Calculated properties

compound  space group  functional  remark  electron effective mass m* [m₀]
MgCuP  P63mc  r²SCAN  -  0.35
Pb5SnSe3Te3  P3m1  PBEsol  doubtful: the gap is so narrow that the bands may be inverted  0.10
Ba2AlNbO6  Fm-3m  PBEsol  doubtful  0.96
ordered Mg0.5Zn0.25Cd0.25Se  Cm  r²SCAN+D3(BJ)-ATM  -  0.17
NaAgZnSnS4  I-4  mBEEF  -  0.26
ZnC4H4SeS3  P1  r²SCAN  doubtful  1.93
Sr2Ca2Cd2P2BiSb  Cm  r²SCAN  -  0.16
Ti3Pt3Ge2Si  P3m1  PBEsol  -  0.54
Ca4H5F3  P-43m  MS2  -  1.39
K2CdGeS4  C2  r²SCAN+D3(BJ)  -  0.37
Na2BaSnO4  I-42m  r²SCAN  -  0.41
K2ZnGeO4  I-4  vdW-DF-C09  -  0.39
Ga2AlB2P5  R3m  r²SCAN+rVV10+SOC  -  0.38
ordered In0.25Ga0.5Al0.25P0.75Sb0.25  Cm  PBEsol  -  0.14
PoGa2Se4  I4/m  PBEsol  -  0.21
FeAsF6  R-3  r²SCAN+rVV10  not the ground state  2.00